Calculated properties

According to DD-r²SCAN, Ge on Si's site next to Mg on Si's site in 4H-SiC (P63mc) (on the hexagonal site of Si and the quasi-cubic site of Si, net spin 2 μB at charge 0 and 1 μB at charge -1) (remark: the pair isn't bound at some charges; the carrier changes its orbital on the way; from an extrapolated curve; such barriers missed their lab check, and real ones can be far lower) has a classical capture barrier from the configuration-coordinate curves (hole capture at charge -1) of 0.23 eV.
At the DFT (r2SCAN) level, W_Hf-Vac_Hf in monoclinic HfO2 (net spin 1 μB at charge +1 and 0 μB at charge 0, in a metastable form at charge 0) (remark: one charge is never the lowest (negative U); such barriers missed their lab check, and real ones can be far lower) shows a classical capture barrier from the configuration-coordinate curves (electron capture at charge +1) of 1.65 eV.